First-principles data

* diffusion of the interstitial C along the Σ5 (210)[001] symmetric tilt grain boundary in CsCl-type RuAl: RPBE (remark: not checked against measurements) ΔE_seg (reference: same defect in bulk RuAl, negative = segregation favored) -0.63 eV